r²SCAN+rVV10 run on Y2Sc3Sb2 (space group C2/m) finished: net moment = 0.0 μB/atom
r2SCAN run on Ca3Sn2N2 (space group I4/mmm) finished: energy of formation = -0.8 eV/atom
r2SCAN run on SrCa2RhO6 (space group P21/c) finished: energy of formation = -2.2 eV/atom
HSE06 run on Cs2CuNbS4 (space group Fddd) finished: theoretical band gap = 2.7 eV